Calculations on the etch step (*Si)GeH3 + H2O(g) → *SiH + GeH3(OH)(g) (H2O breaking the last Ge-Si back bond) on Si(111), with one H on each top Si atom (1.15 nm² cell) with HSE06-D3(BJ)//r2SCAN+rVV10 with a ωB97M-V cluster correction (remark: not checked against measurements) yield a binding energy of the reactant to the surface (negative if bound) of -0.11 eV, a reaction energy from separated reactants to separated products of 0.41 eV, an energy change on forming the adsorbed products from the separated reactants of 0.17 eV and an energy required to desorb the volatile reaction product of 0.24 eV.
With rev-vdW-DF2//r2SCAN+rVV10, we obtain for the reaction Al(CH3)3(g) → Al(CH3)2* + CH3* (dissociative adsorption) at two neighbouring top atoms (bare C and bare C) on 4H-SiC(000-1), otherwise H-terminated (0.98 nm² simulation cell) (remark: not checked against measurements) a binding energy before reaction (negative if bound) of -1.10 eV and an E$_{rxn}$ (product vs. separated reactants) of -4.20 eV.
Calculations on the etch step HCl(g) → Cl (on 1 Ti) + H (on 1 O) (HCl splitting its H-Cl bond, starting over Ti and O) on bare anatase TiO$_2$(101) surface (in-plane supercell area: 1.16 nm2) with ωB97M-V//r2SCAN+rVV10 (remark: not checked against measurements) yield an initial-state adsorption energy E$_{ads}$ (negative values indicate binding) of -0.53 eV and a product energy with respect to the separated reactants of -1.02 eV.
Calculations on the ligand transfer F* + AlCl(CH3)2 → CH3* + AlFCl(CH3), which hands CH3 to a top Al atom (originally bonded to 2 O and 2 F) on α-Al$_2$O$_3$(0001) slab with a fluorinated surface holding 10.2 F per nm² (in-plane supercell area: 1.37 nm2) with RPBE//r2SCAN+rVV10 (remark: not checked against measurements; the starting site has a lower form) yield an initial-state adsorption energy E$_{ads}$ (negative values indicate binding) of -0.67 eV, a reaction energy from the separated reactants to the separated products of -0.23 eV, an energy of the adsorbed product state with respect to the separated reactants of -0.23 eV and an energy of the desorbed gaseous product relative to its adsorbed state of 0.00 eV.
With rev-vdW-DF2//r2SCAN+rVV10, we obtain for the reaction O-SiMe3* + AlMe3 → O-AlMe2* + SiMe4 (inhibitor's displacement; following O-H* + SiMe3(NMe2) → O-SiMe3* + HNMe2; the grafted Si is bonded to one O of the surface) on alpha-cristobalite SiO$_2$ (101) surface, single silanol coverage 4.9 /nm² (1.63 nm² simulation cell) (remark: not checked against measurements) a binding energy before reaction (negative if bound) of -1.01 eV, a reaction energy from separated reactants to separated products of -0.84 eV, a reaction energy for the lowest-energy site found, between separated reactants and separated products of -1.01 eV, a pre-desorption reaction energy, from separated reactants to adsorbed products of -1.20 eV and an energy needed to release the adsorbed product into the gas phase of 0.37 eV.
With r2SCAN+rVV10, we obtain for the reaction GaCl3(g) + H* → GaCl2* + HCl(g) (exchange with a surface group; the two bonds swap partners) at a surface Ge atom next to Si on H-covered Si(001)-2×1 (2.36 nm² cell) (remark: not checked against measurements) a binding energy before reaction (negative if bound) of -0.72 eV, a reaction energy from separated reactants to separated products of 0.05 eV, a pre-desorption reaction energy, from separated reactants to adsorbed products of -0.35 eV and an energy needed to release the adsorbed product into the gas phase of 0.40 eV.
With r2SCAN+rVV10, we obtain for the reaction In(CH3)3(g) + NH2* → NH(In(CH3)2)* + CH4(g) (exchange with a surface group; the two bonds swap partners) at a surface In atom on H-passivated InN(0001), except at the reaction site (H-covered to 0.75 monolayer, next to an H-covered In, 1.30 nm² periodic surface cell) (remark: not checked against measurements; the surface rearranged as it relaxed) a binding energy before reaction (negative if bound) of -0.63 eV, a reaction energy from separated reactants to separated products of -1.23 eV, a pre-desorption reaction energy, from separated reactants to adsorbed products of -1.61 eV and an energy needed to release the adsorbed product into the gas phase of 0.37 eV.
With HSE06-D3(BJ)//r2SCAN+rVV10 with a CCSD(T) cluster correction, we obtain for the etch step (*N)2(*NH)Si(OH) + H2O(g) → (*N)2Si(OH)2···*NH2 (H2O adding across the Si-N back bond (to *NH)) on β-Si3N4(0001) with 6.0 OH and 6.0 NH per nm² (1.50 nm² cell) (remark: not checked against measurements; the surface is metastable, as it has a lower form) a binding energy of the reactant to the surface (negative if bound) of -0.54 eV and an energy of reaction (infinitely separated reactants to product) of 1.03 eV.
With RPBE//r2SCAN+rVV10, we obtain for the etch step CH2F2(g) → CH2F (on 1 Ge) + F (on 1 Ge) (CH2F2 breaking its C-F bond) on buckled-dimer p(2×2) phase of the pristine Ge(100) surface (lateral cell size: 1.28 nm²) (remark: not checked against measurements) a binding energy of the reactant to the surface (negative if bound) of 0.17 eV and an energy of reaction (infinitely separated reactants to product) of -1.02 eV.
Calculations on the etch step CHF3(g) → CF2 (near the surface, with no covalent bond to it) + F (on 1 Hf) + H (on 1 O) (CHF3 breaking its C-F bond) on bare amorphous HfO2 (1.19 nm² cell) with HSE06-D3(BJ)//r2SCAN+rVV10 (remark: not checked against measurements; one patch of a glass that a learned potential made) yield an initial-state adsorption energy E$_{ads}$ (negative values indicate binding) of -0.76 eV and a product energy with respect to the separated reactants of -0.47 eV.
With RPBE//r2SCAN+rVV10, we obtain for the reaction SiH4(g) → SiH3* + H* (dissociative adsorption) at the two atoms of one dimer (bare Si and bare Si) on clean Si$_{0.25}$Ge$_{0.75}$(001)-(2×1) surface of a layer commensurate with the silicon lattice (−3.0% in-plane strain) (2.36 nm² simulation cell) (remark: not checked against measurements; one random arrangement of the alloy) a binding energy before reaction (negative if bound) of 0.07 eV and an E$_{rxn}$ (product vs. separated reactants) of -1.55 eV.
With ωB97M-V//r2SCAN+rVV10, we obtain for the reaction Zn(CH3)2(g) → ZnCH3* + CH3* (dissociative adsorption; ZnCH3 goes to the As atom and CH3 to the Ga atom) at two bonded surface atoms (bare Ga and bare As) on adsorbate-free GaAs(110) (1.35 nm² simulation cell) (remark: not checked against measurements) a binding energy before reaction (negative if bound) of -0.50 eV and an E$_{rxn}$ (product vs. separated reactants) of -1.42 eV.
With HSE06-D3(BJ)//r2SCAN+rVV10, we obtain for the reaction SiH2(g) + H* → SiH3* (insertion in a surface bond) at a surface Ga atom on H-covered GaN(0001) surface (75% H coverage of the top-layer atoms, lateral cell area 1.05 nm²) (remark: not checked against measurements; a structure isn't fully relaxed) a binding energy before reaction (negative if bound) of -1.98 eV and an E$_{rxn}$ (product vs. separated reactants) of -3.05 eV.
Calculations on the etch step *NH + HBr(g) → Br (on 1 Al) + *NH-H (HBr splitting its H-Br bond) on AlN(10-10), with one F on each top Al and one H on each top N (0.93 nm² cell) with rev-vdW-DF2//r2SCAN+rVV10 (remark: not checked against measurements) yield a binding energy of the reactant to the surface (negative if bound) of -0.38 eV and an energy of reaction (infinitely separated reactants to product) of 1.70 eV.